nickel indium oxide (NiInO3) [Cmcm, no. 63] / r2SCAN+U / modulus of rigidity 71 GPa / modulus of elasticity 187 GPa
barium titanium vanadium oxide (Ba2TiVO6) [I41/amd, no. 141], (101) surface plane / DFT (r2SCAN) (remark: may be polar) / E_surf 0.88 J/m2
Os2HfGe [Fm-3m] / r2SCAN+rVV10 / modulus of rigidity 105 GPa / modulus of elasticity 278 GPa
Al3 Cu2 Ga1 P2 Se4 [C2, no. 5], (130) surface plane / r2SCAN+rVV10 / E_surf 0.77 J/m2
sodium vanadium fluoride (NaVF3) [Pnma, no. 62] / r2SCAN+U / K_0 73 GPa
O5 Sb2 Sn2 [Cmc21, no. 36] / r2SCAN+rVV10 / formation energy per atom -1.51 eV per atom
As1 Cu1 Te1 [Pnma, no. 62], (201) surface plane / DFT (r2SCAN) / workfunction 4.72 eV
yttrium boride (Y5B2) [Cmmm, no. 65] / DFT (r2SCAN) / formation energy per atom -0.17 eV per atom